Simulation summary

Calculations on HfZrPd2 [Pmmm] with PBEsol+SOC yield an electronic DOS in a window of about ±0.2 eV centered on the Fermi energy of 0.883 states/eV per atom and an average v<sub>F</sub> of 4.165 10⁵ m/s.
With vdW-DF2, we obtain for tetragonal GaAl<sub>2</sub>BN<sub>4</sub> [I-42m] (-1% biaxial strain in the (001) plane) a volume per atom of 9.8 A^3/atom.
With DFT (PBEsol), we obtain for monoclinic Zn<sub>2</sub>HgAsI<sub>3</sub> [Pm] an electron band mass of 0.12 m₀.
Calculations on monoclinic Al<sub>4</sub>N<sub>3</sub>P [Cm] with DFT (PBEsol) (remark: doubtful: the gap is so narrow that the bands may be inverted) yield an electron band mass of 0.26 m₀.